Simulation summary

CO adsorbed on Si-terminated IrSi(011) (axes b < a < c) by detailed balance with unit sticking on r2SCAN+rVV10//rev-vdW-DF2 (remark: the same calculation in rev-vdW-DF2 missed its lab check on binding energies) → log10 of the rate constant for desorption in s⁻¹ at 200 °C -0.3, log10 of the rate constant for desorption in s⁻¹ at 300 °C 2.5, log10 of the rate constant for desorption in s⁻¹ at 400 °C 4.5